## m-hafnium dioxide, Rh at the Hf position, net spin 3 μB at charge +2 and 2 μB at charge +1
DD-r2SCAN results
remark: the same atoms are lower as another defect; the spin is unsure; a lower electronic state was found; the host also self-traps holes; from an extrapolated curve; such barriers missed their lab check, and real ones can be far lower
classical capture barrier from the configuration-coordinate curves (hole capture at charge +1): 0.02 eV
Marcus capture barrier (hole capture at charge +1): 0.03 eV